formula & symmetry & system & functional & remark & result \\
\hline
S7 Se3 Sn3 Zr2 & P3m1, #156 & - & LDA & - & harmonic average of the effective mass of holes over crystal directions 0.347 m0 \\
Nb2 Ni1 & I4/mcm, #140 & under biaxial strain of +2.4% in the (100) plane, other dimensions fixed & GGA-PBEsol & - & density of electronic states g(E) within roughly 0.2 eV on either side of the Fermi level 1.222 states/eV per atom; total energy per atom referenced to zero strain 23.85 meV/atom; mean in-plane stress σ$_∥$ (positive = tensile) 9.873 GPa \\
K2 Nb1 O6 Ta1 & Imm2, #44 & biaxially strained by +2% in the (010) plane & r²SCAN+rVV10 & - & calculated direct band gap 2.781 eV \\
Br3 Cd1 Cl3 Rb1 Y1 & P1, #1 & - & HSE06 & - & atomic volume 36.0 A^3/atom \\
As2 Cs1 Mg4 P1 & P4/mmm, #123 & - & GGA-PBEsol & without LO-TO splitting & top zone-centre optical mode 317 cm⁻¹ \\
Li2InGaS4 & I-4 & - & optB88-vdW & - & effective mass of electrons 0.33 m0 \\
Ag3 Pd1 & I4/mmm, #139 & - & r²SCAN & - & atomic volume 16.6 A^3/atom \\
ZnZr2Sn & I4/mmm & on the lattice of MgZr2Sn & GGA-PBEsol & - & calculated band gap 0.00 eV \\
Ca1 Ga1 Sc1 & P4/nmm, #129 & - & GGA-PBEsol & doubtful & bulk resistivity at room temperature 74.1 μΩ·cm \\
Ba2P & Fm-3m & - & PET-OMat-S (machine-learned potential) & - & lowest optical-branch frequency at the BZ center (negative for an imaginary mode) 79.07 cm⁻¹ \\
IrCuZn4 & P4/mmm & - & r²SCAN & - & ρ × λ parallel to the c axis 11.98 10⁻¹⁶ Ω m² \\
Al1 Ru1 Y1 & P-62m, #189 & - & HSE06 & - & lowest optical-branch frequency at the BZ center (negative for an imaginary mode) 91.89 cm⁻¹ \\
Al1 N2 Ti1 & P4/mmm, #123 & - & PET-OMAD-S (machine-learned potential) & - & bulk modulus B$_0$ 227 GPa \\
rock-salt lead monoselenide & - & +6.75% [110]/[001] shear strain & r²SCAN+rVV10 & - & lowest optical-branch frequency at the BZ center (negative for an imaginary mode) 14.16 cm⁻¹ \\
Lu1 Ni2 Sb2 Y1 & P-4m2, #115 & periodic 1/1 multilayer & LDA (VWN) & doubtful: the gap is so narrow that the bands may be inverted & harmonic average of the effective mass of holes over crystal directions 0.230 m0 \\
InGa3Al2P6 & Pmm2 & - & GGA-PBEsol & - & ΔE$_f$ -0.42 eV/atom \\